DFT results

Rb2CdI2Cl2 (I4/mmm)
functional: r²SCAN shifted to the HSE06 gap + SOC
n∞: 1.83
electronic dielectric constant: 3.34
index of refraction n for 589 nm light: 1.88
long-wavelength birefringence: 0.087
birefringence at 589 nm: 0.113
Abbe number Vd: 21

tetragonal LuBiO₄ (I4₁/a, #88)
functional: DFT (r2SCAN)
effective mass of electrons: 0.33 m₀

LaNi4CuGa2 (R-3m)
functional: DFT (r2SCAN)
electric field gradient Vzz at La: -18.2 ×10²¹ V/m²
η of the EFG at La: 0.00
abs(CQ) for La: 90.9 MHz
highest pure quadrupole resonance frequency of lanthanum: 19.5 MHz
electric field gradient Vzz at Cu: 0.43 ×10²¹ V/m²
η of the EFG at Cu: 0.00

monoclinic IrPtBi₆ (C2/m, #12)
functional: r²SCAN+rVV10
minimum iridium–bismuth bond distance d_min: 2.72 Å
minimum platinum–bismuth bond distance d_min: 2.76 Å

β-copper mercury iodide
functional: r²SCAN+rVV10
effective mass of electrons: 0.27 m₀

rhombohedral NaAgPb₂Br₆ (R3, #146)
functional: DFT (r2SCAN)
r2SCAN band gap before spin-orbit correction: 3.33 eV

monoclinic TiNb₃V (P2₁/m, #11)
functional: DFT (r2SCAN)
PDOS(EF) of titanium 3d orbitals per eV per atom of Ti: 1.12
PDOS(EF) of niobium 4d orbitals per eV per atom of Nb: 0.88
PDOS(EF) of vanadium 3d orbitals per eV per atom of V: 0.87

orthorhombic SrYAuTe₃ (Cmcm, #63)
functional: DFT (r2SCAN)
r2SCAN band gap before spin-orbit correction: 0.94 eV